At the r2SCAN+rVV10 level, Ca-doped monoclinic HfO$_{2}$ (P21/c) with Ca on 3.12% of cation sites and charge-compensating vacancies on 1.56% of O sites (-2% biaxial strain relative to the polar phase's (111) plane, lowest-energy orientation for this phase, one Hf$_{31}$CaO$_{63}$ SQS cell) (remark: the monoclinic phase is strongly distorted) shows a mean Born effective charge of Ca of 2.56 e, a mean Born effective charge of Hf of 5.14 e and a mean Born effective charge of O of -2.57 e. At the r2SCAN+rVV10 level, Ca-substituted polar orthorhombic Hf$_{0.5}$Zr$_{0.5}$O$_{2}$ with Ca on 3.12% of cation sites and 1.56% of the O sites vacant to compensate it ((111) epitaxial film, -2% biaxial strain, alloy modeled by one Zr$_{16}$Hf$_{15}$CaO$_{63}$ SQS) shows a mean Born effective charge of Ca of 2.57 e, a mean Born effective charge of Hf of 5.22 e, a mean Born effective charge of Zr of 5.31 e and a mean Born effective charge of O of -2.63 e. According to r2SCAN+rVV10, Ca-doped, O-deficient tetragonal Hf$_{0.5}$Zr$_{0.5}$O$_{2}$ (P42/nmc) with Ca on 3.12% of cation sites and compensating vacancies on 1.56% of O sites (zero pressure, one Zr$_{16}$Hf$_{15}$CaO$_{63}$ SQS) has a mean Born effective charge of Ca of 2.53 e, a mean Born effective charge of Hf of 5.27 e, a mean Born effective charge of Zr of 5.40 e and a mean Born effective charge of O of -2.66 e. At the r2SCAN+rVV10 level, Ca-doped, O-deficient tetragonal Hf$_{0.5}$Zr$_{0.5}$O$_{2}$ (P42/nmc) with Ca on 6.25% of cation sites and compensating vacancies on 3.12% of O sites (0% biaxial strain relative to the polar phase's (111) plane, lowest-energy orientation for this phase, one Hf$_{15}$Zr$_{15}$Ca$_{2}$O$_{62}$ SQS cell) (remark: the tetragonal cell is distorted, and is tetragonal only on average) shows a mean Born effective charge of Ca of 2.53 e, a mean Born effective charge of Hf of 5.21 e, a mean Born effective charge of Zr of 5.33 e and a mean Born effective charge of O of -2.63 e. According to r2SCAN+rVV10, wurtzite Al$_{0.75}$Sc$_{0.25}$N alloyed with Ca and Si at 4.17% and 4.17% of the cation sites, respectively (zero pressure, one Al$_{32}$Sc$_{12}$Si$_{2}$Ca$_{2}$N$_{48}$ SQS) has a mean Born effective charge of Ca (perpendicular to c) of 2.17 e, a mean Born effective charge of Ca (along c) of 2.12 e, a mean Born effective charge of N (perpendicular to c) of -2.72 e and a mean Born effective charge of N (along c) of -2.86 e. At the r2SCAN+rVV10 level, wurtzite Al$_{0.75}$Sc$_{0.25}$N alloyed with Ca and Zr at 4.17% and 4.17% of the cation sites, respectively (zero pressure, one Al$_{32}$Sc$_{12}$Zr$_{2}$Ca$_{2}$N$_{48}$ SQS) shows a mean Born effective charge of Ca (perpendicular to c) of 2.12 e, a mean Born effective charge of Ca (along c) of 2.12 e, a mean Born effective charge of N (perpendicular to c) of -2.76 e and a mean Born effective charge of N (along c) of -2.92 e. At the r2SCAN+rVV10 level, polar orthorhombic (Pca21) ZrO2 with Ca on 3.12% of the cation sites, compensating vacancies on 1.56% of the O sites and uncompensated vacancies on 1.56% of the O sites (stress-free, one quasi-random Zr31CaO62 cell) shows a mean Born effective charge of Ca of 2.62 e, a mean Born effective charge of Zr of 5.30 e and a mean Born effective charge of O of -2.69 e. At the r2SCAN+rVV10 level, Ca-substituted polar orthorhombic ZrO$_{2}$ with Ca on 3.12% of cation sites and 1.56% of the O sites vacant to compensate it ((001) epitaxial film, -3% biaxial strain, alloy modeled by one Zr$_{31}$CaO$_{63}$ SQS) shows a mean Born effective charge of Ca of 2.58 e, a mean Born effective charge of Zr of 5.35 e and a mean Born effective charge of O of -2.67 e. According to r2SCAN+rVV10, Ca- and Mo-codoped o-ZrO$_{2}$ (Pca2₁), Ca at 3.12% and Mo at 3.12% of the cation sublattice (zero pressure, one Zr$_{30}$CaMoO$_{64}$ SQS) has a mean Born effective charge of Ca of 2.60 e, a mean Born effective charge of Zr of 5.39 e, a mean Born effective charge of Mo of 6.47 e and a mean Born effective charge of O of -2.67 e. At the r2SCAN+rVV10 level, Ca-doped monoclinic ZrO$_{2}$ (P21/c) with Ca on 6.25% of cation sites and charge-compensating vacancies on 3.12% of O sites (+2% biaxial strain relative to the polar phase's (111) plane, lowest-energy orientation for this phase, one Zr$_{30}$Ca$_{2}$O$_{62}$ SQS cell) shows a mean Born effective charge of Ca of 2.51 e, a mean Born effective charge of Zr of 5.26 e and a mean Born effective charge of O of -2.63 e. At the r2SCAN+rVV10 level, Ca-substituted polar orthorhombic HfO$_{2}$ with Ca on 6.25% of cation sites and 3.12% of the O sites vacant to compensate it (zero pressure, one Hf$_{30}$Ca$_{2}$O$_{62}$ SQS) shows a mean Born effective charge of Ca of 2.54 e, a mean Born effective charge of Hf of 5.14 e and a mean Born effective charge of O of -2.57 e. According to r2SCAN+rVV10, polar orthorhombic (Pca21) Hf0.5Zr0.5O2 with Ca on 9.38% of the cation sites and compensating vacancies on 4.69% of the O sites (stress-free, one quasi-random Zr15Hf14Ca3O61 cell) (remark: a more distorted form of the stress-free polar phase is lower) has a mean Born effective charge of Ca of 2.51 e, a mean Born effective charge of Hf of 5.14 e, a mean Born effective charge of Zr of 5.27 e and a mean Born effective charge of O of -2.60 e. At the r2SCAN+rVV10 level, wurtzite Al$_{0.75}$Sc$_{0.25}$N alloyed with Ca and Hf at 4.17% and 4.17% of the cation sites, respectively (zero pressure, one Al$_{32}$Sc$_{12}$Hf$_{2}$Ca$_{2}$N$_{48}$ SQS) shows a mean Born effective charge of Ca (perpendicular to c) of 2.13 e, a mean Born effective charge of Ca (along c) of 2.12 e, a mean Born effective charge of N (perpendicular to c) of -2.74 e and a mean Born effective charge of N (along c) of -2.91 e. According to r2SCAN+rVV10, tetragonal ZrO$_{2}$ (P42/nmc) with cation sites 3.12% occupied by Ca and O sites 1.56% vacant for compensation and 3.12% vacant uncompensated (zero pressure, one Zr$_{31}$CaO$_{61}$ SQS) has a mean Born effective charge of Ca of 2.54 e, a mean Born effective charge of Zr of 5.32 e and a mean Born effective charge of O of -2.75 e.